{"formula": "(Y, W) co-doped monoclinic ZrO2 (P21/c) with 6.25% Y and 3.12% W on the cation sites", "case": "relaxed lattice parameters and positions (zero stress), one Zr29Y2WO64 SQS, no configurational averaging", "xc": "r2SCAN+rVV10", "average Born effective charge of Y [e]": 3.99, "average Born effective charge of Zr [e]": 5.31, "average Born effective charge of W [e]": 6.73, "average Born effective charge of O [e]": -2.64}